## Y2Cu2Te (P-6m2)
GGA-PBEsol results
electron-phonon resistivity at 300 K: 44 μΩ-cm

## monoclinic Ga2Al3O8 (C2/m)
HSE results
theoretical band gap: 0.0 eV